[r2SCAN+rVV10] bare ruthenium(0001), (ethylcyclopentadienyl)(pyrrolyl)ruthenium adsorbed on a full inhibitor layer of butanethiol (bound by BuSH → C4H9S* + ½ H2; 5.7 per nm²), less one molecule per cell,, 1.57 nm² of surface per supercell (remark: not checked against measurements): molecular adsorption energy (negative if bound) = -0.64 eV
[r²SCAN] interstitial H at the metastable form of the coincidence interface of C54 TiSi2(001) with N-terminated TiN(111), a single solute atom per 1.38 nm², 7:19 in-plane cell ratio, misoriented by 4.2°, TiN strained -3.1%/-3.6%, shortest axis taken as a and longest as c (remark: this method missed its lab check; an idealized interface, with no sites tried inside the TiN; the clean interface may be only metastable; the fracture surfaces are metastable; the host has moments that may be an artifact; the conductor would break within itself first): solute-induced change in the work of separation per solute atom in the Rice-Wang model, solute on the TiSi2 side after fracture (negative = embrittling) = -0.96 eV, change in interfacial work of separation ΔW_sep per area, solute on the TiSi2 side after fracture = -0.11 J m⁻²
[CCSD(T)//ωB97X-D3(BJ)] gas-phase dissociative electron attachment e⁻ + In(vinyl)2 → In(vinyl)⁻ + C2H3 (remark: not checked against measurements): reaction threshold energy from thermochemistry at 0 K = 1.11 eV
[r2SCAN+rVV10] single Ni atom on freestanding monolayer 1H-MoTe2 with an O_Te substitutional defect in the upper face (remark: this method missed its lab check): binding energy at the global-minimum site with respect to the free atom, positive if bound = 3.41 eV, saddle-point energy for permeation relative to the free atom = -2.58 eV, lowest-energy-site energy with respect to bulk nickel = 1.44 eV, energy change on moving one Ni atom from the bulk to the transition state for crossing the sheet = 2.26 eV
[r2SCAN-D4//ωB97X-D3(BJ)] the gas-phase dissociative ionization e⁻ + Ta(NMe2) → Ta + NMe2⁺ + 2 e⁻ (remark: not checked against measurements; an atom's spin-orbit lowering may be too small; a ground state's spin is unsure; the ion is taken intact, though it has a lower isomer): reaction threshold energy from thermochemistry at 0 K = 12.31 eV
[harmonic transition-state theory on rev-vdW-DF2] reaction Al(N(CH3)2)2* + TiCpCl3* → Al(N(CH3)2)2Cl* + TiCpCl2* on Al-terminated γ-TiAl(110) (remark: this method missed its lab check on barriers; close to its periodic image, so may depend on the cell's size): log10 of the site-normalized backward rate constant in s⁻¹ at unit coverages, 300 °C = 4.7
[PBEsol] Al5Mo in R-3c, antisite disorder, long-range order parameter 0.74, where 1 is ordered and 0 random: calculated density = 4.17 g/cc, volumetric strain with respect to the ideal crystal with an equal number of sites (error bar of at least 0.5 percentage points) = 1.0 %
[r2SCAN+rVV10] mono-F-terminated Si(100)-(2×1) (one F bonded to each dimer atom), etch step (*Si)2(*SiF)SiF + HF(g) → (*Si)2SiF2 + *SiHF (HF breaking the Si-Si dimer bond), periodic surface cell, 1.18 nm² in area: d_Si-F (new bond, product) = 1.59 Å, d_Si-H (new bond, product) = 1.48 Å